Q: What does transition-state theory on HSE06-D3(BJ)//r2SCAN+rVV10 give for tricarbonyl(1,3-cyclohexadiene)ruthenium adsorbed on a full inhibitor layer of acetic acid (bound by AcOH + NH2* → C2H3O2* + NH3; 4.3 per nm²), less one molecule per cell, on amorphous Si<sub>3</sub>N<sub>4</sub> surface with 4.3 NH<sub>2</sub> nm⁻² and 4.3 NH nm⁻² (surface cell area 1.16 nm²) (remark: not checked against measurements; one patch of a glass that a learned potential made; the slab has a lower form; with estimated vibrations)?
A: The Arrhenius desorption activation energy of the intact molecule at 250 °C is 0.64 eV, the decadic logarithm of the molecular desorption rate constant in s⁻¹ at 150 °C is 10.4, the decadic logarithm of the molecular desorption rate constant in s⁻¹ at 250 °C is 11.9 and the decadic logarithm of the molecular desorption rate constant in s⁻¹ at 350 °C is 12.9.

Q: What does transition-state theory on rev-vdW-DF2//r2SCAN+rVV10 give for MoO2Cl2 adsorbed on a full inhibitor layer of 1,3-dimethylimidazol-2-ylidene (bound by IMe + H* → C5H9N2*; 0.7 per nm²) on a-SiO<sub>2</sub> (4.1 OH/nm²) (surface cell area 1.45 nm²) (remark: not checked against measurements; one patch of a glass that a learned potential made; the slab has a lower form; with estimated vibrations)?
A: The Arrhenius desorption activation energy of the intact molecule at 400 °C is 1.25 eV, the decadic logarithm of the molecular desorption rate constant in s⁻¹ at 250 °C is 5.5, the decadic logarithm of the molecular desorption rate constant in s⁻¹ at 400 °C is 8.2 and the decadic logarithm of the molecular desorption rate constant in s⁻¹ at 550 °C is 9.9.

Task: estimate the transition-state theory on rev-vdW-DF2//r2SCAN+rVV10 result for H2O adsorbed on a full inhibitor layer of hexafluoroacetylacetone (enol) (bound by Hhfac → C5HO2F6* + ½ H2; 2.0 per nm²) on W (110), bare (surface cell area 1.48 nm²) (remark: r2SCAN+rVV10 missed its lab check on layers' densities and losses).
Answer: Arrhenius desorption activation energy of the intact molecule at 250 °C 0.89 eV, decadic logarithm of the molecular desorption rate constant in s⁻¹ at 150 °C 5.6, decadic logarithm of the molecular desorption rate constant in s⁻¹ at 250 °C 7.6, decadic logarithm of the molecular desorption rate constant in s⁻¹ at 350 °C 9.0 and decadic logarithm of the molecular desorption rate constant in s⁻¹ at 450 °C 9.9

Task: estimate the transition-state theory on optB88-vdW//r2SCAN+rVV10 result for MoCl5 adsorbed on a full inhibitor layer of pivalic acid (bound by tBuCOOH + OH* → C5H9O2* + H2O; 3.6 per nm²), less one molecule per cell, on a-Al<sub>2</sub>O<sub>3</sub> (7.2 OH/nm²) (surface cell area 1.11 nm²) (remark: not checked against measurements; one patch of a glass that a learned potential made; the slab has a lower form; with estimated vibrations).
Answer: Arrhenius desorption activation energy of the intact molecule at 400 °C 0.87 eV, decadic logarithm of the molecular desorption rate constant in s⁻¹ at 250 °C 8.1, decadic logarithm of the molecular desorption rate constant in s⁻¹ at 400 °C 10.0 and decadic logarithm of the molecular desorption rate constant in s⁻¹ at 550 °C 11.2

Task: estimate the transition-state theory on optB88-vdW//r2SCAN+rVV10 result for tricarbonyl(trimethylenemethane)ruthenium adsorbed on a full inhibitor layer of butanal (bound by butanal → C4H7O* + ½ H2; 3.8 per nm²), less one molecule per cell, on bare Ru(0001) (1.57 nm² cell) (remark: not checked against measurements; with estimated vibrations).
Answer: Arrhenius desorption activation energy of the intact molecule at 250 °C 0.52 eV, decadic logarithm of the molecular desorption rate constant in s⁻¹ at 150 °C 11.4 and decadic logarithm of the molecular desorption rate constant in s⁻¹ at 250 °C 12.6

Q: What does transition-state theory on rev-vdW-DF2//r2SCAN+rVV10 give for tetrakis(dimethylamido)hafnium adsorbed on a full inhibitor layer of hexafluoroacetylacetone (enol) (bound by Hhfac → C5HO2F6* + ½ H2; 2.7 per nm²), less one molecule per cell, on Cu (111), bare (surface cell area 1.48 nm²) (remark: not checked against measurements; the inhibitors move aside, over an unknown barrier; with estimated vibrations)?
A: The Arrhenius desorption activation energy of the intact molecule at 250 °C is 0.75 eV, the decadic logarithm of the molecular desorption rate constant in s⁻¹ at 150 °C is 10.2, the decadic logarithm of the molecular desorption rate constant in s⁻¹ at 250 °C is 11.9 and the decadic logarithm of the molecular desorption rate constant in s⁻¹ at 350 °C is 13.0.

Task: estimate the transition-state theory on HSE06-D3(BJ)//r2SCAN+rVV10 result for bis(cyclopentadienyl)dimethylhafnium adsorbed on a-HfO<sub>2</sub> (6.7 OH/nm²) (surface cell area 1.19 nm²) (remark: not checked against measurements; one patch of a glass that a learned potential made).
Answer: Arrhenius desorption activation energy of the intact molecule at 250 °C 1.39 eV, decadic logarithm of the molecular desorption rate constant in s⁻¹ at 150 °C 1.2, decadic logarithm of the molecular desorption rate constant in s⁻¹ at 250 °C 4.4, decadic logarithm of the molecular desorption rate constant in s⁻¹ at 350 °C 6.5 and decadic logarithm of the molecular desorption rate constant in s⁻¹ at 450 °C 8.0

Task: estimate the transition-state theory on optB88-vdW//r2SCAN+rVV10 result for tricarbonyl(trimethylenemethane)ruthenium adsorbed on a full inhibitor layer of butanethiol (bound by BuSH + OH* → C4H9S* + H2O; 2.7 per nm²), less one molecule per cell, on a-TiO<sub>2</sub> (4.1 OH/nm²) (surface cell area 1.46 nm²) (remark: not checked against measurements; one patch of a glass that a learned potential made; with estimated vibrations).
Answer: Arrhenius desorption activation energy of the intact molecule at 250 °C 0.67 eV, decadic logarithm of the molecular desorption rate constant in s⁻¹ at 150 °C 9.6, decadic logarithm of the molecular desorption rate constant in s⁻¹ at 250 °C 11.1 and decadic logarithm of the molecular desorption rate constant in s⁻¹ at 350 °C 12.1

Q: What does transition-state theory on optB88-vdW//r2SCAN+rVV10 give for MoCl5 adsorbed on a full inhibitor layer of bis(dimethylamino)dimethylsilane (bound by SiMe2(NMe2)2 → SiC4H12N* + C2H6N*; 1.1 per nm²) on clean TiN(100) (surface cell area 1.78 nm²) (remark: not checked against measurements; with estimated vibrations)?
A: The Arrhenius desorption activation energy of the intact molecule at 400 °C is 3.81 eV, the decadic logarithm of the molecular desorption rate constant in s⁻¹ at 250 °C is -17.4, the decadic logarithm of the molecular desorption rate constant in s⁻¹ at 400 °C is -9.2 and the decadic logarithm of the molecular desorption rate constant in s⁻¹ at 550 °C is -4.1.

Q: What does transition-state theory on rev-vdW-DF2//r2SCAN+rVV10 give for MoCl5 adsorbed on bare Rh(111) (0.99 nm² cell) (remark: this method missed its lab check on desorption; its electronic state is in doubt; r2SCAN+rVV10's magnetism here may be an artefact)?
A: The Arrhenius desorption activation energy of the intact molecule at 250 °C is 4.22 eV, the decadic logarithm of the molecular desorption rate constant in s⁻¹ at 150 °C is -32.0, the decadic logarithm of the molecular desorption rate constant in s⁻¹ at 250 °C is -22.4, the decadic logarithm of the molecular desorption rate constant in s⁻¹ at 350 °C is -15.9 and the decadic logarithm of the molecular desorption rate constant in s⁻¹ at 450 °C is -11.2.

Q: What does transition-state theory on r2SCAN+rVV10 give for MoCl5 adsorbed on a full inhibitor layer of diethyl disulfide (bound by Et2S2 → 2 C2H5S*; 2.6 per nm²), less one molecule per cell, on bare Mo(110) (1.54 nm² cell) (remark: not checked against measurements; the inhibitors move aside, over an unknown barrier; with estimated vibrations)?
A: The Arrhenius desorption activation energy of the intact molecule at 400 °C is 6.62 eV, the log10 of the pre-exponential factor for molecular desorption in s⁻¹ at 400 °C is 18.1, the decadic logarithm of the molecular desorption rate constant in s⁻¹ at 250 °C is -45.8, the decadic logarithm of the molecular desorption rate constant in s⁻¹ at 400 °C is -31.5 and the decadic logarithm of the molecular desorption rate constant in s⁻¹ at 550 °C is -22.5.